Simulation summary

We ran MEAM (force field) on L12 Pt3Co ((001)-plane biaxial strain: +1.5%) and found that its lowest optical phonon at the zone centre (negative if imaginary) is 116.5 cm⁻¹.

When RbLiMoO4 [I-4] is calculated with PBEsol, the lowest optical phonon at the zone centre (negative if imaginary) is 70.84 cm⁻¹, the mean electronic relative permittivity is 2.642, the long-wavelength refractive index (mean over directions) is 1.625 and the birefringence (extraordinary less ordinary index) is 0.008.

We ran PBEsol on CdCN2 [R-3m] (+3.6% [11-20]/[1-100] shear strain) and found that its lowest optical phonon at the zone centre (negative if imaginary) is 182.2 cm⁻¹, its mean electronic relative permittivity is 4.566 and its long-wavelength refractive index (mean over directions) is 2.137.

When Hf3SSe5 [P3m1] (under an applied pressure of 2 GPa) is calculated with rVV10, the lowest optical phonon at the zone centre (negative if imaginary) is 23.55 cm⁻¹.

When Cu5Ge [C2/m] is calculated with HSE06, the lowest optical phonon at the zone centre (negative if imaginary) is 109.7 cm⁻¹.

We ran SevenNet-0 (machine-learned potential) on Ni8CrV [P4/m] (+2.4% biaxial strain parallel to (001), zero out-of-plane strain) and found that its lowest optical phonon at the zone centre (negative if imaginary) is 125.4 cm⁻¹.

We ran PBEsol on InAl4P4As [R3m] and found that its lowest optical phonon at the zone centre (negative if imaginary) is 48.05 cm⁻¹, its mean electronic relative permittivity is 8.979, its long-wavelength refractive index (mean over directions) is 2.997 and its birefringence (extraordinary less ordinary index) is 0.017.

When CaS3 [Aea2] is calculated with PBEsol+D3(BJ), the lowest optical phonon at the zone centre (negative if imaginary) is -39.54 cm⁻¹.

When HfScYMgO6 [R3] is calculated with r²SCAN, the lowest optical phonon at the zone centre (negative if imaginary) is 147.8 cm⁻¹, the mean electronic relative permittivity is 3.974, the long-wavelength refractive index (mean over directions) is 1.994 and the birefringence (extraordinary less ordinary index) is -0.041.

We ran PBEsol on BiAlHg2O6 [R3] (in the unit cell of Cd2AlBiO6) and found that its lowest optical phonon at the zone centre (negative if imaginary) is 61.98 cm⁻¹.

When HfV4W [F-43m] (on the lattice of TiV4W) is calculated with HSE06, the lowest optical phonon at the zone centre (negative if imaginary) is 168.5 cm⁻¹.

We ran PBEsol on SnInSb [P3m1] (+1.5% axial strain along [0001] at fixed cross-section) and found that its lowest optical phonon at the zone centre (negative if imaginary) is 80.60 cm⁻¹.

We ran HSE06 on LaNi3Cu2 [P6/mmm] (+2.4% biaxial strain in the (0001) plane) and found that its lowest optical phonon at the zone centre (negative if imaginary) is 41.27 cm⁻¹.

When CuAg3 [I4/mmm] is calculated with EAM (force field), the lowest optical phonon at the zone centre (negative if imaginary) is 113.0 cm⁻¹.

We ran PBEsol on AlGa2PAs2 [I-4m2] ((001)-plane biaxial strain: +1.6%) and found that its lowest optical phonon at the zone centre (negative if imaginary) is 79.92 cm⁻¹, its mean lattice thermal conductivity at 300 K is 34.53 W/(m K), its lattice thermal conductivity across the c axis at 300 K is 39.05 W/(m K) and its mean lattice thermal conductivity at 300 K with a single isotope of each element is 35.30 W/(m K).

We ran Stillinger-Weber (force field) on ordered Hg0.5Cd0.5Se0.75Te0.25 [Pm] (+1.5% biaxial strain parallel to (100), zero out-of-plane strain) and found that its lowest optical phonon at the zone centre (negative if imaginary) is 51.04 cm⁻¹.

We ran BEEF-vdW on ordered In0.75Ga0.25As [P-4m2] (+1.5% biaxial strain parallel to (110), zero out-of-plane strain) and found that its lowest optical phonon at the zone centre (negative if imaginary) is 42.63 cm⁻¹.

When Au2LaSrP2 [P-3m1] is calculated with PBEsol, the lowest optical phonon at the zone centre (negative if imaginary) is 62.01 cm⁻¹.

When PdSe2Br2Cl4 [P-1] is calculated with rVV10, the lowest optical phonon at the zone centre (negative if imaginary) is 39.11 cm⁻¹.

We ran MACE-MPA-0 (machine-learned potential) on CoFeEuP2 [I-4m2] and found that its lowest optical phonon at the zone centre (negative if imaginary) is 125.0 cm⁻¹.

We ran r²SCAN on MoNbCN [R3m] and found that its lowest optical phonon at the zone centre (negative if imaginary) is 160.3 cm⁻¹.

When ordered Ba0.25Ca0.75Se [P4/mmm] (under an applied pressure of 2 GPa) is calculated with r²SCAN, the lowest optical phonon at the zone centre (negative if imaginary) is 47.33 cm⁻¹, the mean electronic relative permittivity is 5.099, the long-wavelength refractive index (mean over directions) is 2.258 and the birefringence (extraordinary less ordinary index) is 0.000.

When CuPt3 [I4/mmm] is calculated with r²SCAN, the lowest optical phonon at the zone centre (negative if imaginary) is 72.62 cm⁻¹.

We ran PBEsol on Ta3Sn [Pm-3n] (-1.5% uniaxial strain along [111]) and found that its lowest optical phonon at the zone centre (negative if imaginary) is 70.40 cm⁻¹.